First-principles data

With harmonic transition-state theory on RPBE//rev-vdW-DF2, we obtain for CoCl<sub>2</sub>* + SiCl<sub>3</sub>* → CoCl* + SiCl<sub>4</sub>* on CoSi<sub>2</sub>(110) (Co/Si termination) (remark: the saddle is only one stage's, and another may be higher; a much lower path may exist; DFT didn't follow the whole path) a log10 of the forward rate constant in s⁻¹ (200 °C, per site at unit coverages) of -8.6, a log10 of the forward rate constant in s⁻¹ (300 °C, per site at unit coverages) of -4.8, a log10 of the forward rate constant in s⁻¹ (400 °C, per site at unit coverages) of -2.1 and a log10 of the backward rate constant in s⁻¹ (300 °C, per site at unit coverages) of -7.6.
Calculations on hydrogen transfer from adsorbed CH<sub>2</sub>CHCHC to the Si-terminated HfSi(210) surface (b < c < a setting) to form adsorbed CHCHCHC with harmonic transition-state theory on RPBE//rev-vdW-DF2 yield a log10 of the forward rate constant in s⁻¹ (200 °C) of 1.9, a log10 of the forward rate constant in s⁻¹ (300 °C) of 3.9, a log10 of the forward rate constant in s⁻¹ (400 °C) of 5.2 and a log10 of the backward rate constant in s⁻¹ (300 °C, per site at unit coverages) of 4.7.
Calculations on the reaction SiH3N(CH3)2* → N(CH3)2* + SiH3* on Si-terminated tetragonal WSi2(112) precovered with 18.5 W per nm² (1.24 nm² cell) with harmonic transition-state theory on optB88-vdW//rev-vdW-DF2 (remark: the same calculation in rev-vdW-DF2 missed its lab check on clean surfaces' barriers; a pose with a barely broken bond is lower; an adsorbed state may be short-lived; it may split as it lands; the barrier may be too high, as the path starts above the reactants' lowest state; the layer is metastable; may be too fast, as any rise to the separated fragments isn't counted; further bonds break past the saddle) yield a log10 of the forward rate constant in s⁻¹ (200 °C) of 1.6, a log10 of the forward rate constant in s⁻¹ (300 °C) of 3.5 and a log10 of the forward rate constant in s⁻¹ (400 °C) of 4.9.
With harmonic transition-state theory on r2SCAN+rVV10//rev-vdW-DF2, we obtain for the reaction Rh(acac)(cod)* → Rh(cod)* + acac* on Rh(211) precovered with 11.2 H per nm² (1.78 nm² cell, acac: acetylacetonate, cod: 1,5-cyclooctadiene) (remark: the same calculation in rev-vdW-DF2 missed its lab check on clean surfaces' barriers; only an estimate, as no saddle converged; the slab's lower magnetic state isn't used; may be too fast, as any rise to the separated fragments isn't counted) a log10 of the forward rate constant in s⁻¹ (200 °C) of 8.0, a log10 of the forward rate constant in s⁻¹ (300 °C) of 9.1 and a log10 of the forward rate constant in s⁻¹ (400 °C) of 9.8.
With harmonic transition-state theory on optB88-vdW//rev-vdW-DF2, we obtain for the reaction Cu(iPr-amd)* → Cu* + iPr-amd* on Al-terminated θ-CuAl2(001) precovered with 5.5 C2H5 per nm² (1.83 nm² cell, iPr-amd: N,N'-diisopropylacetamidinate) (remark: the same calculation in rev-vdW-DF2 missed its lab check on clean surfaces' barriers; the surface itself rearranges; the layer rearranges into a higher form than its reference, and a lower one may exist; an adsorbed state may be short-lived; may be too fast, as any rise to the separated fragments isn't counted) a log10 of the forward rate constant in s⁻¹ (200 °C) of 1.6, a log10 of the forward rate constant in s⁻¹ (300 °C) of 3.6 and a log10 of the forward rate constant in s⁻¹ (400 °C) of 5.0.
Calculations on the reaction Ru(C6H6)(tmm)* → Ru(cyclo[CCHCHCHCHCH])(tmm)* + H* on Ru(0001) precovered with 3.1 tmm per nm² (1.59 nm² cell, tmm: trimethylenemethane) with harmonic transition-state theory on r2SCAN+rVV10//rev-vdW-DF2 (remark: the same calculation in rev-vdW-DF2 missed its lab check on clean surfaces' barriers; the barrier may be too high, as the path starts above the reactants' lowest state; may be too fast, as any rise to the separated fragments isn't counted) yield a log10 of the forward rate constant in s⁻¹ (200 °C) of -3.6, a log10 of the forward rate constant in s⁻¹ (300 °C) of -0.9, a log10 of the forward rate constant in s⁻¹ (400 °C) of 1.1 and a log10 of the reaction probability per collision from the gas (300 °C, if the layer doesn't block it) of -12.6.
Calculations on the CH<sub>2</sub>–O bond-breaking step HCHO* → CH<sub>2</sub>* + O* on Al-terminated D023-ZrAl<sub>3</sub>(110) with harmonic transition-state theory on r2SCAN+rVV10//rev-vdW-DF2 (remark: the same calculation in rev-vdW-DF2 missed its lab check on barriers) yield a log10 of the forward rate constant in s⁻¹ (200 °C) of 6.6, a log10 of the forward rate constant in s⁻¹ (300 °C) of 7.6, a log10 of the forward rate constant in s⁻¹ (400 °C) of 8.4, a log10 of the backward rate constant in s⁻¹ (300 °C, per site at unit coverages) of -11.0 and a log10 of the reaction probability per collision from the gas (300 °C) of 0.0.
Calculations on the reaction CH3OH* → CH3O* + H* on Ir(111) precovered with 3.1 acac per nm² (1.61 nm² cell, acac: acetylacetonate) with harmonic transition-state theory on rev-vdW-DF2 (remark: this method missed its lab check on clean surfaces' barriers; the layer has a lower arrangement that the search missed; the layer rearranges into a higher form than its reference, and a lower one may exist; the search may have missed a lower arrangement of the layer) yield a log10 of the forward rate constant in s⁻¹ (200 °C) of 3.9, a log10 of the forward rate constant in s⁻¹ (300 °C) of 5.2, a log10 of the forward rate constant in s⁻¹ (400 °C) of 6.1 and a log10 of the reaction probability per collision from the gas (300 °C, if the layer doesn't block it) of -7.1.